When the Ge dangling bond backed by Ge_2O, with added SH, in the interface region of HfO₂ on a Ge(001) substrate (d = 0.3 Å into Ge, interface 2: lower Ge(001)/HfO₂) is calculated with HISS (remark: one site in one model; the site was built around H, so may be tight; a lower structure may be missing; a nearby site is lower; a lower state of another sort isn't counted; not checked against measurements), the passivation reaction energy (negative if exothermic) exchanging atoms with orthorhombic S8 and H2 molecules (Fermi level at mid-gap of Ge) is -0.16 eV and the ΔE_rxn for passivation (H₂S in, 1/2 H₂ out, EF at Ge midgap, neg. = exothermic) is 0.34 eV.